First-principles data

At the BLYP level, trigonal LiFeF6 (P312) (fixed LiRuF6 cell) shows a magnetic moment of 0.38 μB per atom.

According to TPSS, cubic MnSnF6 (Fm-3m) (remark: not the ground state) has a magnetic moment of 0.62 μB per atom.

At the DFT (PBEsol) level, L21 MnFe2Ga (Fm-3m) (remark: not the ground state) shows a magnetic moment of 0.51 μB per atom.

At the r2SCAN+rVV10 level, rhombohedral MnS2 (R-3m) shows a magnetic moment of 1.00 μB per atom.

At the rev-vdW-DF2 level, hexagonal SnFe3Ge2 (P6/mmm) (-1.5% axial strain along [11-20] at fixed cross-section) shows a magnetic moment of 0.65 μB per atom.

At the r2SCAN meta-GGA level, cubic VIr (Pm-3m) shows a magnetic moment of 0.95 μB per atom.

According to r2SCAN meta-GGA, orthorhombic Sr2MnO3 (Immm) has a magnetic moment of 0.57 μB per atom.

According to WC, cubic Heusler Mn3Ga (remark: not the ground state) has a magnetic moment of 1.51 μB per atom. In experiments on Mn3Ga (cubic D0_3, Fm-3m), the saturation moment per atom is 0.133 μB (film, 300 K, on V-buffered MgO, possible atomic disorder).

At the BEEF-vdW level, VO2(R) (uniaxial [110] strain of -1%) shows a magnetic moment of 0.33 μB per atom.

At the DFT (PBEsol) level, Ba2MnZn2As2O2 (I4/mmm) (+1% biaxial strain in the (001) plane, other dimensions held) shows a magnetic moment of 0.53 μB per atom.

According to r2SCAN+rVV10, CuSiO3 (Pmma) (-3% uniaxial strain along [010]) (remark: not the ground state) has a magnetic moment of 0.20 μB per atom.

According to r2SCAN+rVV10, orthorhombic TaCrMn (Imma) has a magnetic moment of 0.50 μB per atom.

According to r2SCAN+SOC, orthorhombic EuMg2Au (Cmcm) has a magnetic moment of 1.78 μB per atom.

At the LDA+U level, EuSb2O4I (P4/mmm) shows a magnetic moment of 0.75 μB per atom.

At the GAM level, LiOsF6 (P312) shows a magnetic moment of 0.38 μB per atom.

At the MS-B86bl level, D019 Fe3Ga (+1.6% (10-10) biaxial strain, out-of-plane dimension fixed) shows a magnetic moment of 1.79 μB per atom.

At the DFT (PBEsol) level, cubic CoZn (Pm-3m) (remark: doubtful) shows a magnetic moment of 0.31 μB per atom.

According to MS0, tetragonal ZrScRu2Co4C2 (I4/mmm) has a magnetic moment of 0.31 μB per atom.

At the MS1 level, orthorhombic Ca2MoCuN2 (Pmmm) shows a magnetic moment of 0.40 μB per atom.

At the DFT-LDA level, hexagonal In2CoSn (P63/mmc) shows a magnetic moment of 0.21 μB per atom.

At the r2SCAN meta-GGA level, Rh2CuNi3 (Cmmm) shows a magnetic moment of 0.71 μB per atom.

At the HSE06 hybrid DFT level, cubic Co3Ge (Pm-3m) shows a magnetic moment of 1.25 μB per atom.

According to AM05, VGaO3 (R-3) (on the lattice of VAlO3) has a magnetic moment of 0.40 μB per atom.

According to HLE17, tetragonal CaZrCo2 (P4/mmm) (fixed CaZrIr2 cell) has a magnetic moment of 0.24 μB per atom.